When the reaction O-H* + Mo(NtBu)2(NMe2)2 → O-Mo(NtBu)2(NMe2)* + HNMe2 (Mo(NtBu)2(NMe2)2 = bis(tert-butylimido)bis(dimethylamido)molybdenum) at a full inhibitor layer of trimethoxy(propyl)silane (bound by Si(nPr)(OMe)3 + H* → SiC5H13O2* + CH4O; 2.8 per nm²), less one molecule per cell, on non-crystalline SiO2 with 4.1 surface OH groups per square nanometer (supercell area 1.45 nm², p_gas = 10 Pa) is calculated with transition-state theory on optB88-vdW//r²SCAN+rVV10 (remark: not checked against measurements; one patch of a glass that a learned potential made; the slab has a lower form; with estimated vibrations), the log10 of the net rate per site in s⁻¹, ignoring competing reactions (150 °C) is -0.5, the log10 of the net rate per site in s⁻¹, ignoring competing reactions (250 °C) is -1.3 and the log10 of the net rate per site in s⁻¹, ignoring competing reactions (350 °C) is -2.0.